DFT results

RPBE on r2SCAN geometries gives one impact of a neutral 50 eV Ar atom on β-Si<sub>3</sub>N<sub>4</sub>(0001) with 6.0 NH<sub>2</sub> and 6.0 NH per nm² after 4.0 NH<sub>2</sub> per nm² were exchanged for F (incident along the normal, on a line that passes 1.43 Å from F 0.2 Å below the top and 1.64 Å from H 0.8 Å below the top, slab at 0 K, at the moment of the greatest force on the projectile) (remark: not checked against measurements; one trajectory, not a mean) a potential energy U, with U = 0 for the slab at rest and the projectile infinitely far away of 21.25 eV.
r2SCAN+rVV10 on r2SCAN geometries predicts that one impact of a neutral 5 eV Cl atom on (100) surface of silicon, initially bare with p(2×2) buckled dimers, after addition of 13.5 fluorine atoms per square nanometer (incident along the normal, aimed at a point 0.1 Å from the highest Si atom, on a line that passes 1.30 Å from F 0.8 Å above the top and 1.50 Å from F 0.6 Å above the top, slab at 0 K, at the moment of the greatest force on the projectile) (remark: not checked against measurements; one trajectory, not a mean) has a potential energy U, with U = 0 for the slab at rest and the projectile infinitely far away of 1.35 eV.